Simulation summary

compound  symmetry  case  functional  remark  result
α-cristobalite SiO2(101) with 4.9 single silanols per nm²  -  surface O atom (bonded to Si, and to Mo of the adsorbate; 0.2 Å below the adsorbate-free surface's top heavy atom) beside the adsorbed product of the step O-MoCl4* + H2O → O-MoCl3(OH)* + HCl (earlier: MoCl5 binds at O-H and loses Cl as HCl), coverage 0.61 per nm²  r2SCAN+rVV10  the product may have lower forms  d(O–Si) 1.67 Å; O(surface)-Mo(adsorbate) bond distance 1.80 Å
decomposition of surface-bound cyclo[CH(SiCl2)CHCHCHCH] to surface cyclopentadienyl and surface SiCl2 on CoSi(100) terminated by both Co and Si  -  -  rev-vdW-DF2  this method missed its lab check  Ea from the adsorbed reactant 0.64 eV
Mo(110) surface reaction Si(CH3)3(N(CH3)2) → Si(CH3)3 + N(CH3)2 (all species adsorbed)  -  -  optB88-vdW//rev-vdW-DF2  the same calculation in rev-vdW-DF2 missed its lab check; a lower path, on which other bonds change too, may exist; only an estimate, as no saddle converged  Ea from the adsorbed reactant 1.09 eV; transition-state energy relative to the gas-phase reactant -0.09 eV
amorphous HfO2 with 6.7 OH per nm²  -  reaction CH3S* + H* → MeSH at a full inhibitor layer of methanethiol (bound by MeSH + OH* → CH3S* + H2O; 3.3 per nm²), 1.19 nm² cell  ωB97M-V//r2SCAN+rVV10  r2SCAN+rVV10 missed its lab check on layers' densities and losses; an unconfirmed saddle; one patch of a glass that a learned potential made  energy barrier 0.92 eV
amorphous InGaZnO4 quenched at 270 K/ps  -  O atom (bonded to 4 In at 2.15 to 2.21 Å), pristine, quenched model 8  r2SCAN with semicore states  such values missed their lab check; a learned potential made the glass  oxygen-17 quadrupolar coupling C_Q -1.66 MHz
gaseous Hf(OH)2  -  name: dihydroxohafnium  binary-encounter-Bethe (BEB) theory on Hartree-Fock orbitals with an ωB97M-V threshold  not checked against measurements; Hartree-Fock's electronic state may differ from DFT's  total cross section for ionization by electron impact at 50 eV 8.27 Å²; total cross section for ionization by electron impact at 70 eV 8.57 Å²; total cross section for ionization by electron impact at 100 eV 8.30 Å²; total cross section for ionization by electron impact at 200 eV 6.68 Å²; total cross section for ionization by electron impact at 500 eV 4.01 Å²; total cross section for ionization by electron impact at 1000 eV 2.46 Å²
Si-terminated hexagonal MoSi2(10-11) with adsorbed CH2OH  -  -  rev-vdW-DF2  the surface itself rearranges  q_Bader(ads) -0.65 e; adsorption-induced work function shift Δφ for a surface area of 1.07 nm² per adsorbate -0.49 eV; highest harmonic vibrational frequency of the adsorbate 3252 1/cm
bare TiN(100)  -  HfCl4 adsorbed on a full inhibitor layer of pyridine (bound by pyridine → C5H4N* + ½ H2; 4.5 per nm²), less one molecule per cell,, 1.78 nm² cell  transition-state theory on r2SCAN+rVV10  not checked against measurements; with estimated vibrations  Arrhenius activation energy of molecular desorption at 250 °C 1.13 eV; log10 A (s⁻¹), molecular desorption, 250 °C 18.0; log10 of the molecular desorption rate constant in s⁻¹ at 150 °C 4.5; log10 of the molecular desorption rate constant in s⁻¹ at 250 °C 7.1; log10 of the molecular desorption rate constant in s⁻¹ at 350 °C 8.8
the aqueous cleavage of the Hf-O bond of HfF3-OSi(OH)3 (a cluster model of a silicate of Hf) by OH⁻  -  3 further explicit waters, etchant at 1 mol/L, hydrolysis  ωB97M-V/SMD//B3LYP-D4  this method missed its lab check; no saddle was found, so a constrained structure stands in for it; includes the metal's uptake of water; the metal may hold too few waters; forms with a further bridge, which can be much lower, were left out  classical barrier height for Hf–O bond rupture relative to separated reactants -165.8 kJ/mol
gas-phase dissociation AlH(NMe2)⁺ → Al(NMe2)⁺ + H  -  -  ωB97M-V//ωB97X-D3(BJ)  not checked against measurements  reaction energy for dissociation at 0 K 2.80 eV
Hf0.5Zr0.5O2:Ga (Pca2₁, 12.5% cation-site substitution, 3.12% of O sites vacant for charge balance)  -  cell and ions relaxed to zero stress, single Hf14Zr14Ga4O62 SQS cell  r2SCAN+rVV10  not checked against measurements  average ion-clamped dielectric constant ε∞ 4.73
beta-Ga2O3  C2/m, monoclinic  Al_Ga-H_i pair, +1 charge state, on the gallium site with 6 oxygen neighbors between 1.94 and 2.08 Å  r2SCAN meta-GGA  such values missed their lab check, which had only other elements  initial-state Ga 2p core-level shift ΔEB with respect to the perfect crystal for the atom at 2.5 Å from the defect centre 0.76 eV; initial-state EB(defective) − EB(pristine) for Ga 2p, averaged over 2 atoms 2.6 Å from the defect center 0.36 eV; initial-state EB(defective) − EB(pristine) for Ga 2p, averaged over 2 atoms 3.8 Å from the defect center 0.62 eV